Calculations on the breaking of the Si-N bond of the SiN_x model cluster Si(NH2)2(OH)-N(SiH3)2 by the H3PO4/H3O⁺ pair in water (1 M pre-complexed etchant, +3 explicit H2O, associative route) with r2SCAN-D4/SMD//B3LYP-D4 (remark: this method missed its lab check; in ωB97M-V/SMD it lies below a neighboring minimum, so is no barrier from that side) yield a Gibbs energy of the first transition state relative to the separated reactants (Si-O forms, 25 °C) of -14.9 kJ/mol. Calculations on a Ta–N defect pair (Ta_{Zr}–N_{O}) in monoclinic zirconia (#14) (charge +1, spin 1/2, on the O site with 3 Zr at a mean 2.09 Å, about C1 symmetry, nucleus: O with 1 Ta at 1.93 Å and 2 Zr at 2.17 to 2.24 Å, 2.67 Å from the atom with the most spin) with hybrid DFT (HSE06) (remark: this charge is never the stable one) yield a principal ¹⁷O hyperfine value (smallest in size) of -4.98 MHz, a principal ¹⁷O hyperfine value (middle in size) of -5.54 MHz, a principal ¹⁷O hyperfine value (largest in size) of -34.9 MHz and a core-polarization part of the isotropic ¹⁷O hyperfine coupling of 8.28 MHz.